First-principles data

## orthorhombic PdPtGeSi (space group Pmn2_1)
GGA-PBEsol results
E_form: -0.60 eV/atom

## rhombohedral BiSbSeTe2 (space group R3m)
PBEsol+D3 results
remark: doubtful: it includes the strain energy of another functional's geometry
E_form: -0.23 eV/atom

## rhombohedral Li3AgPCl (space group R3m)
r²SCAN results
remark: doubtful: it includes the strain energy of another functional's geometry
E_form: -0.81 eV/atom

## monoclinic LiLa2TaO6 (space group P2_1/c)
vdW-DF-cx results
remark: doubtful: it includes the strain energy of another functional's geometry
E_form: -3.38 eV/atom

## tetragonal Sr2HfTiO6 (space group I4/m)
GGA-PBE results
E_form: -3.25 eV/atom

## GaAlO3 (space group R-3)
MACE-MPA-0+D3(BJ) (machine-learned potential) results
E_form: -2.67 eV/atom

## AlInO3 (space group R3c)
GGA-PBE results
remark: doubtful: it includes the strain energy of another functional's geometry
E_form: -2.21 eV/atom

## Ti2NbCo4Al5 (space group Pm)
GGA-PBEsol results
E_form: -0.33 eV/atom

## monoclinic VMoGe4 (space group P2_1/m)
GGA-PBE results
E_form: -0.14 eV/atom

## orthorhombic YScAl2N4 (space group Pmm2)
GGA-PBEsol results
E_form: -1.50 eV/atom

## monoclinic SnPtSe4 (space group P2/m)
PBE+D3(BJ) results
E_form: -0.39 eV/atom

## orthorhombic Li3PSe2S2 (space group Fmm2)
PET-OMat-S+D3(BJ) (machine-learned potential) results
E_form: -0.90 eV/atom

## hexagonal ZnSe
GGA-PBEsol results
E_form: -0.66 eV/atom
expt.: ZnSe (F-43m): formation enthalpy = -38 kcal/mol (298 K)

## Ga5P3NAs (space group Cm)
PET-MAD-S 1.6 (machine-learned potential) results
E_form: -0.41 eV/atom

## monoclinic VSn2S6 (space group C2/m)
PBE+D3(BJ) results
E_form: -0.61 eV/atom

## rhombohedral Zn2TiSnO6 (space group R3)
GGA-PBEsol results
E_form: -2.01 eV/atom